Simulation summary

Formula; Space group; Case; Method; Result
CoFe3; P4/mmm; -; LAK; "average DOS within approximately ±0.2 eV of the Fermi level 0.303 states/eV per atom; mean Fermi speed 6.506 10⁵ m/s; electron spin polarization in an energy window around EF -26.13 %; largest local magnetic moment (spin contribution) 2.825 Bohr magnetons"
HfMoSe₃Te; P3m1; +2.25% shear, axes [112̄0] and [0001]; optB88-vdW; "average DOS within approximately ±0.2 eV of the Fermi level 0.308 states/eV per atom; strain energy per atom 0.263 meV atom⁻¹; shear stress component 0.159 GPa"